crystal	case	functional	remark	migration barrier over 10 Å from the lowest-energy site [eV]
Al atom inserted into amorphous Ta$_2$O$_5$	charge +3, mean over cells	r²SCAN+rVV10 on r²SCAN geometries	not checked against measurements; a learned potential made the glass; a lower path may be missing	2.78
atomic Li incorporated interstitially in silicon-rich a-SiN:H ([H] = 13 at.%)	charge +1, mean over cells	DD-PBE0 on r²SCAN geometries	not checked against measurements; the glass is a bond-switching model	1.52
added Cu atom in borophosphosilicate glass, 3 B + 2 P per 14 Si	charge 0, mean over cells	r2SCAN	not checked against measurements; the glass is a bond-switching model	1.15
extra Co atom in fluorosilicate glass (SiOF) with 7% F	charge +1, mean over cells	PBEsol on r²SCAN geometries	not checked against measurements; the glass is a bond-switching model	0.61
Ni_i in CDO (SiCOH), CH3/Si = 2/3	charge 0, mean over cells	r2SCAN	not checked against measurements; the glass is a bond-switching model; a saddle is unconfirmed	1.44
an extra Ni atom in amorphous Si3N4	charge 0, mean over cells	PBEsol on r²SCAN geometries	not checked against measurements; a learned potential made the glass; an electronic state is unsure; the guest binds to a flaw of the glass in some cells	2.26
Mg atom inserted into amorphous TiO$_2$	charge +2, mean over cells	HSE06 on r²SCAN geometries	not checked against measurements; a learned potential made the glass	2.36
an extra Cu atom in hydrogenated amorphous silicon nitride (SiN:H) with 20% H	charge 0, mean over cells	PBEsol on r²SCAN geometries	not checked against measurements; the glass is a bond-switching model; charge or spin leaves the guest in some cells; the guest binds to a flaw of the glass in some cells	1.58
Fe atom inserted into amorphous SiO$_2$	charge +1, mean over cells	HSE06 on r²SCAN geometries	the same calculation in r2SCAN missed its lab check; a learned potential made the glass	0.59
one Mg interstitial in phosphorus-doped silica glass with one P per eight Si	charge 0, mean over cells	HSE06 on r²SCAN geometries	not checked against measurements; the glass is a bond-switching model; a lower path may be missing	2.99
Na atom inserted into amorphous Al$_3$O$_3$N	charge +1, mean over cells	DD-PBE0 on r²SCAN geometries	not checked against measurements; a learned potential made the glass; a lower path may be missing	2.85
single Al impurity atom in a borosilicate glass of composition four B to 15 Si	charge 0, mean over cells	DD-PBE0 on r²SCAN geometries	not checked against measurements; the glass is a bond-switching model; charge or spin leaves the guest in some cells; a lower path may be missing	2.47
isolated La atom dissolved in sp²-bonded a-BN	charge +1, mean over cells	HSE06 on r²SCAN geometries	not checked against measurements; the glass is a bond-switching model; charge or spin leaves the guest in some cells; a lower path may be missing	4.08
Mn atom inserted into amorphous SiO$_2$	charge 0, mean over cells	HSE06 on r²SCAN geometries	not checked against measurements; a learned potential made the glass	2.07
an extra Sb atom in hydrogenated amorphous silicon carbonitride (SiCN:H) with 39% H	charge 0, mean over cells	HSE06 on r²SCAN geometries	not checked against measurements; the glass is a bond-switching model; charge or spin leaves the guest in some cells	2.78
interstitial Mg in a-SiN:H with 20 at.% H	charge 0, mean over cells	r2SCAN	not checked against measurements; the glass is a bond-switching model; the guest binds to a flaw of the glass in some cells; a lower path may be missing	3.02
Cu atom inserted into amorphous TeO$_2$	charge +1, mean over cells	r2SCAN	not checked against measurements; a learned potential made the glass	0.94
Ba_i in CDO (SiCOH), CH3/Si = 2/3	charge +2, mean over cells	HSE06 on r²SCAN geometries	not checked against measurements; the glass is a bond-switching model; a saddle is unconfirmed	1.70
an extra Na atom in organosilicate glass (SiCOH) with CH2 as a quarter of its bridges	charge +1, mean over cells	r2SCAN	not checked against measurements; the glass is a bond-switching model	0.69
an extra Li atom in porous organosilicate glass (SiCOH) with two methyl groups to three Si	charge 0, mean over cells	DD-PBE0 on r²SCAN geometries	not checked against measurements; the glass is a bond-switching model	0.52
Li atom inserted into amorphous SrTiO$_3$	charge +1, mean over cells	PBEsol on r²SCAN geometries	not checked against measurements; a learned potential made the glass	1.33
Co atom inserted into amorphous Si$_3$N$_4$	charge 0, mean over cells	HSE06 on r²SCAN geometries	not checked against measurements; a learned potential made the glass; charge or spin leaves the guest in some cells; the guest binds to a flaw of the glass in some cells; an electronic state is unsure; a lower path may be missing	2.76
Cu atom inserted into amorphous GeO$_2$	charge 0, mean over cells	r²SCAN+rVV10 on r²SCAN geometries	not checked against measurements; a learned potential made the glass	1.70
interstitial Ca impurity in hydrogenated silicon carbonitride dielectric (amorphous SiCN:H, [H] = 39 at.%)	charge 0, mean over cells	HSE06 on r²SCAN geometries	not checked against measurements; the glass is a bond-switching model; a lower path may be missing	2.65